Simulation summary

| crystal | space group | method | result |
|---|---|---|---|
| Ti₄VN₄ | I4/m, No. 87 | SevenNet-l3i5 (machine-learned potential) | min. optical phonon freq. at Γ (imag. as negative) 196.6 cm-1 |
| IrRh₂Al₄ | Cmmm, No. 65 | r2SCAN meta-GGA | cell volume per atom 14.7 Å3/atom |